Simulation summary

Compound & Symmetry & Theory & Remark & TO phonon wavenumber at the Brillouin zone centre [1/cm] & experiment \\
\hline
ZrSnS$_{3}$ & #62 & LDA & the highest polar mode's & 336 & - \\
NaCl-type ytterbium monosulfide & - & PBE & - & 215 & zone-centre TO phonon 203 cm⁻¹ (77 K, IR) \\